B1 W2 (101) surface (I4/mcm), 9.0 Å film / r²SCAN / surface formation energy: 3.49 J m⁻²
Sr3Al2O6 (I4/mmm), (101) surface, 11.0 Å film / r²SCAN / electron affinity χ: 1.77 eV
nine-layer rhombohedral BaRuO3, substitutional S on the O site (site 2 of 2), 1 in 18 / SevenNet-l3i5 (machine-learned potential) / substitution energy: 2.10 eV
Gd3 In1 O6 (Cmc21), substitutional Sn on the In site, 1 in 4 / HISS (remark: doubtful) / total magnetization of the cell: 85 μB
TaNi4P2 (P42/mnm), (001) surface, 8.7 Å film / PBEsol / surface formation energy: 2.33 J m⁻²
B1 Te1 Zr2 (P63/mmc), neutral Zr monovacancy, 32-atom cell / HSE06 / density of states within about 0.4 eV of the Fermi energy: 0.379 states/eV per atom
Al8 Cu2 Ir1 Ru1 (C222), substitutional Zn on the Al site (next to 11 Al, 2 Cu, 1 Ir and 1 Ru), 1 in 24 / r²SCAN / substitution energy: 0.60 eV
S2 Se2 Zr5 (C2/m) / SOGGA11 / density of states within about 0.4 eV of the Fermi energy: 0.638 states/eV per atom
Pd20Te7 (R-3) / r²SCAN+rVV10 / density of states within about 0.4 eV of the Fermi energy: 0.419 states/eV per atom
BaIrRhB2 (I-4m2), S substituting for B, 1 in 10 / optB88-vdW (remark: doubtful: it includes the strain energy of another functional's geometry) / substitution energy: -0.40 eV
Hf3AlC2 MAX phase, neutral Hf monovacancy (3-fold site), 36-atom cell / HSE06 / density of states within about 0.4 eV of the Fermi energy: 0.211 states/eV per atom
Ba1 O9 Si4 (P-6c2), substitutional Zn on the Si site (6-fold site), 1 in 8 / r²SCAN+D3(BJ)-ATM / total magnetization of the cell: 2 μB / largest atomic spin magnetic moment: 0.253 μB